G₀W₀@r2SCAN (with r2SCAN's spin-orbit coupling added) run on CaBi2O4 in P42/mbc finished: calculated minimum direct band gap (G0W0+SOC) = 4.23 eV, calculated minimum direct gap minus fundamental gap from G0W0 with spin-orbit coupling = 0.00 eV
r2SCAN meta-GGA run on tetragonal BeSi₃As₂ in I4̄m2, (001) surface plane finished: E_surf = 1.00 J m⁻²
HSE06 hybrid DFT run on monoclinic ScBiLaKO₆ in Pc finished: calculated direct band gap = 3.48 eV
r2SCAN meta-GGA run on orthorhombic Bi₈Nb₁₆Ta₂₈Cs in Amm2 finished: V/N = 21.1 A^3/atom
r2SCAN meta-GGA run on tetragonal CdMgTe₂ in P4̄m2, neutral cadmium-site vacancy finished: change in total cell magnetization due to one vacancy = 0.00 μB
r2SCAN meta-GGA run on Mn3FeAl4 in P4/mmm finished: calculated bandgap = 0.00 eV
HSE06 hybrid DFT run on Mg5Zn5Te6Se4 in P-4m2 finished: V/N = 28.4 A^3/atom
r2SCAN meta-GGA run on NiGaGe in F-43m, (111) surface, no spin finished: E_surf = 1.10 J m⁻²
r2SCAN meta-GGA run on SrCa3Lu8O16 in Pm finished: K_0 = 130 GPa
r2SCAN meta-GGA run on BaMg3Al2Si2O10F2 in P-1 finished: Wulff-averaged surface energy = 0.94 J m⁻², Wulff area fraction of the main facet family = 48 %, flatness of the equilibrium crystal shape = 2.17, elongation of the Wulff polyhedron = 1.01, sphericity (Wulff construction) = 0.78, formation energy of a 5 nm nanoparticle = -3.235 eV atom⁻¹
DFT (PBEsol) run on monoclinic IrW in P2/m, (001) surface plane finished: vacuum work function = 4.79 eV
HSE06 hybrid DFT run on Ni3V2O8 in P4332 (remark: the magnetic order is undecided) finished: net magnetization = 0.08 μB per atom
HSE06 hybrid DFT run on Mg10Ni5Sc4O21 in C2/m finished: maximum local moment m_max = 1.69 μB, μ_0M = 0.00 T
r2SCAN meta-GGA run on cubic WTi₃C₃N in Pm3̄m, (100) surface plane finished: E_surf = 1.53 J m⁻²
r2SCAN, for its lowest face run on cubic Hf₃ScN₄ in Pm3̄m finished: surface energy γ = 1.62 J m⁻², work function = 1.91 eV
r2SCAN meta-GGA run on orthorhombic IrNiGe₂ in Pmc2₁ finished: shear modulus = 79 GPa, Young's modulus E = 205 GPa
HSE06+D3 run on orthorhombic Cs₅AsS₄ in Cmc2₁ finished: calculated bandgap = 2.71 eV
r2SCAN meta-GGA run on monoclinic Ba₂Sr₃O₉ in C2/m finished: net magnetization = 0.00 μB per atom
HSE06 hybrid DFT run on rhombohedral LiSbTe₂ in R3̄m finished: calculated bandgap = 1.12 eV
r2SCAN meta-GGA run on tetragonal Bi₅Y₉O₅ in P4/n, (001) surface plane finished: adsorption energy of intact H₂ (r²SCAN) = -0.17 eV
r2SCAN meta-GGA run on Cu3Mg2In3Si4S16 in P-4 finished: V/N = 22.2 A^3/atom
the study of adsorption in BEEF-vdW (on RPBE's structures) run on tetragonal AlCo₂C in P4/mmm, (001) surface plane, slab: large finished: BEEF-vdW uncertainty in the adsorption energy of COOH = 0.20 eV, BEEF-vdW uncertainty in the adsorption energy of HCOO = 0.21 eV, σ_BEEF-vdW(ΔE_ads(COOH) − ΔE_ads(HCOO)) = 0.11 eV
r2SCAN meta-GGA run on triclinic TcSn₄Ti₁₄HfO₄₀ in P1̄ finished: net magnetization = 0.00 μB per atom
r2SCAN+U run on monoclinic Mo₂AgCaO₈ in C2 finished: maximum local moment m_max = 0.41 μB, μ_0M = 0.00 T, min(E_non-FM) − E_FM = -9 meV per magnetic atom